Compound & Space group & Functional & Remark & Result \\
\hline
PtGe2 & Pnnm & GGA-PBEsol & - & density of states within about 0.4 eV of the Fermi level 0.371 states/eV per atom \\
PtPdGeSi & P2$_{1}$/m & GGA-PBE & doubtful: it includes the strain energy of another functional's geometry & formation energy -0.5 eV/atom \\
La$_{4}$Hf$_{3}$TiO$_{14}$ & R-3m & GGA-PBEsol & - & hole mass (harmonic mean over directions) 0.695 m_e; energy of mixing from La2Hf2O7 and La2Ti2O7 in the Fd-3m structure 2.449 meV/atom \\
In2Al2S5O & C2 & GGA-PBEsol & - & volume 18 Å³/atom \\